Calculated properties

Compound, Symmetry, System, Method, Remark, Formation energy [eV]
V3NiO8, C2, "v_O^× defect (site 1 of 4), 24-atom cell, from the pure elements", LDA, doubtful: it includes the strain energy of another functional's geometry, 5.4
CaBi2O6, P4_2/mnm, "H_i^× defect, 36-atom cell, from the pure elements", HSE06, doubtful: it includes the strain energy of another functional's geometry, -1.6
Sr6ZnIn, C2/m, "neutral Sr-on-In antisite, 32-atom cell, from the pure elements", HSE06, doubtful: it includes the strain energy of another functional's geometry, 2.2
Ti2Pd3Te8Se2, P3m1, "Te_Pd^× defect (site 3 of 3), 45-atom cell, from the pure elements", r2SCAN+rVV10+SOC, doubtful: it includes the strain energy of another functional's geometry, 1.6
NbMoSe2Te2, P-6m2, "Mo_Te^× defect, 24-atom cell, from the pure elements", r2SCAN+rVV10, -, 3.7
MnPd2Au, P4/mmm, "neutral H interstitial, 32-atom cell, from the pure elements", PBEsol, -, 0.0
Hf4ZrSTe9, -, "V_Te^× defect (site 4 of 9) in a sheet, 30-atom cell, from the pure elements", rev-vdW-DF2, doubtful: it includes the strain energy of another functional's geometry, 2.8
Co2PtNi, I4/mmm, "Pt_Co^× defect, 36-atom cell, from the pure elements", r2SCAN, -, 0.1
perovskite BaSnO3, -, "Ba_i^× defect, 40-atom cell, from the pure elements", AM05, doubtful: it includes the strain energy of another functional's geometry, 8.6
BaPt4Pd8, C2/m, "V_Pd^× defect (10-fold site), 26-atom cell, from the pure elements", HSE06, doubtful: it includes the strain energy of another functional's geometry, 1.2
CaHfV2O8, I-4m2, "v_O^× defect (site 1 of 2), 36-atom cell, from the pure elements", r2SCAN, -, 5.5
HgZnSeTe, P3m1, "Te_i^× defect, 32-atom cell, from the pure elements", r2SCAN+SOC, -, 3.3
Mn2FePt2Ni7, Cmmm, "V_Pt^× defect, 24-atom cell, from the pure elements", r2SCAN, -, 2.8
In4Al3Sb7, Imm2, "V_In^× defect (site 1 of 2), 28-atom cell, from the pure elements", PET-MAD-S 1.6 (machine-learned potential), -, 2.9
W3VS7Te, P3m1, "v_W^× defect (site 3 of 3), 36-atom cell, from the pure elements", MS0, doubtful: it includes the strain energy of another functional's geometry, 5.9
Mg5Pt2, P-1, "neutral Mg vacancy (next to 5 Mg and 3 Pt), 28-atom cell, Pt-rich", HSE06, doubtful: it includes the strain energy of another functional's geometry, 0.3